Calculated properties

Calculations on orthorhombic TaVIn (Imma) with r2SCAN yield a ρ of 11.07 g cm⁻³, a mean nearest-neighbour distance of 2.736 angstrom, an a of 5.057 angstrom, a b-axis lattice constant of 5.413 angstrom, a lattice parameter c of 7.600 angstrom and an avg. NN distance at the In site (6 neighbors) of 2.671 angstrom.
Calculations on Sc3LiIn3Si2 (P-62m) with r2SCAN yield a ρ of 5.172 g cm⁻³, a mean nearest-neighbour distance of 2.768 angstrom, an a of 7.137 angstrom, a lattice parameter c of 3.948 angstrom and an avg. NN distance at the Li site (9 neighbors) of 2.764 angstrom.
With r2SCAN, we obtain for Cd4TeSe3 (Pm-3m) a ρ of 6.946 g cm⁻³, a mean nearest-neighbour distance of 2.898 angstrom, an a of 5.795 angstrom and an avg. NN distance at the Cd site (6 neighbors) of 2.898 angstrom.
With r2SCAN, we obtain for monoclinic Ge₃Se₂Te (C2/c) a ρ of 5.840 g cm⁻³, a mean nearest-neighbour distance of 2.771 angstrom, an a of 6.999 angstrom, a b-axis lattice constant of 12.32 angstrom, a lattice parameter c of 7.048 angstrom and an angle between the a and c axes of the conventional cell of 109.6 degrees.